At the DFT-HSE06 level, RbAc2GaSb2O10 [P4/mmm, tetragonal] shows a net magnetic moment μ of 0.0 μ_B/atom.